Simulation summary

wurtzite AlN (P63mc), S on N's site next to Ti on Al's site, charge 0, spin 1, about C3v symmetry, nucleus: Ti with 4 N at 2.04 to 2.42 Å and 1 S at 2.35 Å, part of the defect and with the most spin
functional: HSE06
remark: transition-metal guests' couplings missed their lab check; much of the isotropic part may be the PAW potential's error; the orbital term is left out, and may be large
⁴⁷Ti hyperfine matrix eigenvalue with the smallest absolute value: 18.1 MHz
⁴⁷Ti hyperfine matrix eigenvalue with the second-largest absolute value: 36.5 MHz
principal value of A(⁴⁷Ti) with the largest magnitude: 36.5 MHz
core correction A1c to the isotropic ⁴⁷Ti HFCC: 41.1 MHz

hafnium zirconium oxide (HfZrO4) (Pc, #7), hafnium vacancy, total magnetization (μB): 1 for q = -1, 0 for q = -2
functional: HSE06
remark: the host also self-traps holes; such barriers missed their lab check, and real ones can be far lower
Marcus-theory energy barrier to hole capture, initial charge -2: 0.02 eV

tetragonal (P42/nmc) HfO2 with Pr on 6.25% of the cation sites and compensating vacancies on 1.56% of the O sites, stress-free, one quasi-random Hf30Pr2O63 cell
functional: r²SCAN+rVV10
remark: this method missed its lab check; the tetragonal cell is distorted, and is tetragonal only on average
total energy relative to the ferroelectric orthorhombic phase (Pca21): 33.8 meV per formula unit

uncoated rutile-phase SnO2(110), ordered monolayer of the carboxylic acid C3H6O2 (R-COOH → RCOO* + H*, R = ethyl, H* on a surface anion), Γ = 4.66 molecules nm⁻², 2/cell
functional: rev-vdW-DF2
remark: not checked against measurements; sensitive to the slab's thickness; not every molecule is bonded to the surface; protons moved, so the layer isn't quite the equation's product
reaction energy per molecule relative to the uncoated surface and gas-phase molecules (negative = favorable): -1.93 eV
reaction energy per unit area relative to the uncoated surface and gas-phase molecules (negative = favorable): -9.0 eV/nm²

an extra F atom in amorphous Al60Ti40, mean over cells
functional: r²SCAN on a learned potential's geometries
remark: the chain of hops may not join up in DFT; a learned potential made the glass
average hop distance along the lowest-barrier percolating path: 1.6 Å

amorphous SiO2 with an areal fluorine density of 4.1 atoms/nm², etch step (*O)SiF3 + CH3F(g) → *OCH3 + SiF4(g) (CH3F breaking the last Si-O back bond; once the site has reacted with 2 HF), initial coordination shell of the reacting Si: 3 F at 1.56, 1.57 and 1.57 Å plus 1 O at 1.60 Å, scissile bond 1.60 Å, supercell area 1.45 nm²
functional: RPBE//r²SCAN+rVV10
remark: not checked against measurements; one patch of a glass that a learned potential made; one site of one small amorphous model; the surface is metastable, as it has a lower form
energy of adsorption before reaction (negative = favourable): -0.16 eV
relative energy of the separated products (separated reactants = 0): -0.34 eV
reaction energy from separated reactants to adsorbed products: 0.27 eV
desorption energy of the gas-phase product: -0.61 eV

germanium at the coincidence-lattice interface of molybdenum (110) with the (0001) face of β-phase Si3N4, substituting for Mo 3.2 Å from the interface plane, one solute atom per 1.05 nm², matched at 15:2 surface cells, rotated by 19.5°, Si3N4 strained by 3.6% and 1.5%
functional: r2SCAN
remark: not checked against measurements; an idealized interface, with no sites tried inside the Si3N4
segregation energy ΔE_seg from a bulk Mo substitutional site (negative if bound): -0.05 eV

zirconium carbide (ZrC) (Fm-3m, #225), Ag_i diffusion
functional: PBEsol on r²SCAN geometries
remark: not checked against measurements
migration barrier in all three dimensions: 2.89 eV
solution energy at the highest saddle point, relative to bulk Ag: 9.80 eV
ΔE (true interstitial − most stable form, on a host atom's site): 2.00 eV
migration barrier for purely interstitial diffusion, without occupying a host lattice site: 0.89 eV

adsorbate-free Co(0001), O atom (bonded to H and C) of intact adsorbed EtCOOH, coverage 1.19 × 10¹⁴ cm⁻²
functional: RPBE ΔSCF on r²SCAN+rVV10 geometries
remark: its lab check passed, but had no case like this
O 1s binding energy (referenced to the Fermi level, calibrated to one measured line): 533.52 eV

AlP (space group F-43m) doped with S to 1.5×10²¹ cm⁻³ (6.25% substitution of P), ordered array of charge-neutral dopants, undoped r2SCAN cell parameters, dopant point group -43m
functional: r2SCAN
remark: not checked against measurements
average first-shell distance around sulfur: 2.440 Å
S off-centering distance: 0.00 Å
average nearest-neighbor distance of the replaced atom in the undoped crystal: 2.372 Å

reaction RuCp2* → Ru(Cp)* + (Cp)* on Ru(0001) precovered with 10.1 O per nm², 1.59 nm² surface supercell
functional: RPBE//rev-vdW-DF2
remark: DFT didn't follow the whole path; the reactant is unbound in this method, so this means little
Ea from the adsorbed reactant: 2.37 eV

cubic GaP, antimony replacing gallium, lowest-energy configuration for each charge state
functional: HSE06
remark: not checked against measurements
isotropic elastic dipole in charge state +2 with the Fermi level at the VBM (positive for lattice expansion): 7.3 eV

adsorbate-free Cu(111), surface Cu atom (bonded to 9 Cu, and to C of the adsorbate; level with the adsorbate-free surface's top heavy atom; one of 2 alike) beside intact adsorbed 3-hexyne, coverage 0.67 × 10¹⁴ cm⁻²
functional: r²SCAN ΔSCF on r²SCAN+rVV10 geometries
remark: its lab check passed, but had no case like this
Cu 2p3/2 binding energy (referenced to the Fermi level, calibrated to one measured line): 932.71 eV
Cu 2p3/2 core-level shift with respect to the substrate line: -0.09 eV
ΔBE_initial(Cu 2p3/2) vs. substrate peak: 0.00 eV
final-state contribution to the Cu 2p3/2 core-level shift relative to the substrate peak: -0.09 eV

O interstitial in amorphous In-Ga-Zn-O (In:Ga:Zn = 1:3:6), site hosting a peroxo group at defect charge 0, each O bound to two Zn (1.96, 1.98 Å for one and 2.01, 2.07 Å for the other), Fermi level at the bottom of the conduction band, with respect to 1/2 O2
functional: HSE06
remark: a learned potential made the glass; not checked against measurements, and a related check on crystals missed; a single hole may be bound too weakly; one site in one model
defect formation energy, q = -1: 0.06 eV

Cl* on Si-terminated PtSi(011), axes b < a < c, pre-covered by 3.8 CH2CHCH2*/nm², 1.58 nm² surface supercell
functional: optB88-vdW//rev-vdW-DF2
remark: the same calculation in rev-vdW-DF2 missed its lab check on clean surfaces
adsorption energy E_ads (negative = bound): -3.73 eV
adsorption energy relative to that on the clean surface (positive = destabilized): 0.06 eV

gaseous Hf(EtCp), name: (ethylcyclopentadienyl)hafnium
functional: binary-encounter-Bethe (BEB) theory on Hartree-Fock orbitals with an ωB97M-V threshold
remark: not checked against measurements; its ionization threshold is unsure
electron-impact ionization rate constant (Maxwellian EEDF, Te = 2 eV): 4.3e-15 m³/s
electron-impact ionization rate constant (Maxwellian EEDF, Te = 3 eV): 1.7e-14 m³/s

a-In2O3, In atom (bonded to 6 O; 3.47 Å from the defect) at an O vacancy holding one H (charge +1; as H on metal; the missing O was bonded to 4 In; nearest metals In at 2.0 Å, In at 2.1 Å, In at 2.2 Å, In at 2.9 Å and In at 3.5 Å)
functional: LAK on r²SCAN geometries
remark: such values missed their lab check, which had only other elements; a learned potential made the glass
¹¹⁵In nuclear quadrupole coupling constant (C_Q): 313 MHz

TaN (P-62m), C trapped at a vacancy of N, C next to 5 Ta
functional: RPBE on rescaled r²SCAN geometries
remark: not checked against measurements; the lowest interstitial has a host atom off its site, which may take a high barrier to reach; in the undisturbed crystal it would dissolve less, bind to vacancies much more strongly and perhaps move faster
interstitial C–vacancy binding energy without zero-point correction (positive = attractive): 4.03 eV
C–vacancy binding energy (relative to interstitial C, positive for attraction, with r2SCAN ZPE correction): 4.03 eV

gas-phase decomplexation of tetrahydrofuran from W(CO)4(thf), thf: tetrahydrofuran
functional: B2GP-PLYP-D3(BJ)//ωB97X-D3(BJ)
remark: not checked against measurements
BDE(0 K): 1.73 eV

OH⁻-induced splitting of Cd(OH)(H2O)2-TeH (CdTe model cluster) at its Cd–Te bond under aqueous conditions, extra explicit H2O: 3, etchant: 1 mol/L, reaction type: hydrolysis
functional: ωB97M-V/C-PCM//B3LYP-D4
remark: this method missed its lab check; the change with temperature is unreliable; the metal has fewer neighbors than in many solids, so may react far more easily than its film; the metal may hold too few waters; ωB97M-V's barriers on metals are below measured ones
log10(k_Eyring/s⁻¹) per bond at 80 °C with 1 mol/L etchant: 2.8

α-In2Se3-type AlGaSe3 monolayer ordered Se-Al-Se-Ga-Se upward, AbBaC-stacked polar form on its own relaxed lattice, the reference polar form having its fourfold metal below
functional: r²SCAN+rVV10
remark: not checked against measurements
total energy referenced to the polar state: -5.15 meV per 5-atom cell

aqueous species Hg(NH2OH)(OH)(H2O)2⁺, distorted seesaw, singlet, ligand bound by 1 amine N, protonated at O on N; ligand, in any protonation state: hydroxylamine
functional: B3LYP-D4/C-PCM with no outer waters
O–H bond length of the H with the most positive partial charge: 0.976 Å
ZPE correction: 266.5 kJ mol⁻¹
coordination number of mercury: 4

short-circuited Mo(110)/HfO2(001)/Mo(110) capacitor with a polar Pca2_1 film, 8 cation planes thick, bcc Mo strained to fit the film, abrupt single-domain model, polarization counted from cubic fluorite, with 1/2 N added for each outermost cation at its top interface, at the top electrode
functional: RPBE on r²SCAN+rVV10 geometries
remark: the same calculation in r2SCAN+rVV10 missed its lab check; includes any change in the interface's bonding
Φn(P away from electrode) − Φn(P toward electrode): 0.07 eV

h-BN, carbon replacing nitrogen, total magnetization (μB): 1 for q = 0, 0 for q = -1
functional: DD-r²SCAN
ε(0/-1) − Ev: 3.11 eV
Ec − ε(0/-1): 3.63 eV

bare Rh(111), ordered monolayer of the carboxylic acid C7HF5O2 (R-COOH → RCOO* + ½ H2, R = pentafluorophenyl)
functional: BEEF-vdW on rev-vdW-DF2 geometries
remark: this kind of calculation missed its lab check
packing density with the lowest energy per molecule among 2.68, 3.22 and 4.02: 4.02 molecules/nm²

reaction AlH(iPr-amd)* → Al(iPr-amd)* + H* on Al-terminated Ni2Al3(10-11), iPr-amd: N,N'-diisopropylacetamidinate
functional: r²SCAN+rVV10//rev-vdW-DF2
remark: this method puts whole depositions too far uphill
surface reaction energy ΔE, each adsorbate in its own cell: 0.40 eV

Al7 B1 N8 (Cm, #8), manganese replacing aluminum, ordered alloy, Wyckoff position 4b, coordinated by 4 N at an average distance of 1.90 Å
functional: DD-RSH-CAM
distance between Mn and its nearest neighbor N in the 0 charge state: 1.95 Å
displacement of Mn from the lattice site in charge state 0: 0.09 Å
distance between Mn and its nearest neighbor N in the -1 charge state: 2.04 Å
displacement of Mn from the lattice site in charge state -1: 0.04 Å
distance between Mn and its nearest neighbor N in the -2 charge state: 2.09 Å
displacement of Mn from the lattice site in charge state -2: 0.21 Å

amorphous Ga2O3, Ga atom (neighbours O at 1.89, 1.90 and 1.93 Å; nearest metal Ga at 2.99 Å; 2.29 Å from the defect) with the most spin in its sphere at an O vacancy holding one H (charge 0; as H on metal; the missing O was bonded to 4 Ga; nearest metals Ga at 1.7 Å, Ga at 2.2 Å, Ga at 2.2 Å, Ga at 2.3 Å and Ga at 3.4 Å)
functional: HSE06 on r²SCAN geometries
remark: a learned potential made the glass; this form is never the stable one in HSE06
s-orbital spin population in the atom's PAW sphere: 0.251 electrons
spin-up minus spin-down p occupancy of the atom's PAW sphere: 0.118 electrons
nd↑ − nd↓ in the atom's PAW sphere: -0.002 electrons

zincblende InP (F-43m, #216), phosphorus-on-indium antisite defect adjacent to carbon replacing phosphorus, charge +1, C3v symmetry, local vibrational mode: the 3rd highest of 8 found about its light atoms
functional: r2SCAN
remark: further local modes may be missing; may lie within the host's longitudinal optical band
mode kinetic energy fraction on the defect P: 0.29
fraction of the mode's kinetic energy on one P atom 2.33 Å from the defect P (largest among 3 such atoms): 0.11
mode kinetic energy fraction on the 2nd largest contributor of the 3 P neighbors 2.33 Å from the defect's P: 0.10
fraction of the mode's kinetic energy on one P atom 2.33 Å from the defect P (3rd largest among 3 such atoms): 0.10
mode kinetic energy fraction on the defect C: 0.07
angle between ⟨111⟩ and the displacement of the defect P atom: 2 deg

4H-SiC, sulfur replacing carbon adjacent to boron replacing carbon, 4H polytype, charge 0, C1 but nearly Cs symmetry, atom: the defect's B, with 4 Si as neighbours
functional: RPBE at r²SCAN's lattice
Einstein wavenumber ν̃_E in the stiffest direction with the remaining atoms held fixed: 853 cm-1

intermetallic PtAl2 (Fm-3m, #225), free-standing 1.67 nm thick (100) film, 11 atomic layers, Al-terminated on both sides, T = 300 K, transport along [001]
functional: PBEsol + non-self-consistent spin-orbit coupling on rescaled r²SCAN geometries
remark: not checked against measurements
ballistic Landauer conductance per unit width at μ − EF = -0.2 eV: 14.3 G₀/nm
ballistic Landauer conductance per unit width at μ − EF = -0.1 eV: 14.6 G₀/nm
ballistic Landauer conductance per unit width at μ − EF = +0.1 eV: 14.3 G₀/nm
ballistic Landauer conductance per unit width at μ − EF = +0.2 eV: 14.1 G₀/nm

amorphous oxide of In and Ga in the atomic ratio 3:1, O atom (bonded to 2 In and 2 Ga; 2.28 Å from the defect) at an O vacancy (charge +2; the missing O was bonded to 3 In and 1 Ga; nearest metals In at 2.2 Å, Ga at 2.2 Å, In at 2.3 Å, In at 2.5 Å and In at 3.3 Å)
functional: r2SCAN
remark: not checked against measurements; a learned potential made the glass; the structure isn't a minimum in HSE06; without the cell's charged background, about 0.2 eV higher per unit of positive charge; with the core hole its sign may differ
initial-state chemical shift of the O 1s binding energy from its mean in the defect-free film: 0.75 eV
O 1s binding energy shift in the initial-state approximation, relative to the same atom without the defect: 0.84 eV